DFT results

| Formula | Case | Method | Remark | Em of the Si vacancy along [1-10] [eV] | Em of the Si vacancy along [22-1] [eV] | Energy barrier for migration of silicon self-interstitials parallel to [1-10] [eV] |
|---|---|---|---|---|---|---|
| Si self-diffusion along the Σ9 (114)[1-10] symmetric tilt grain boundary in diamond-cubic Si | charge 0 | DFT-PBEsol | not checked against measurements | 1.01 | 1.76 | 0.27 |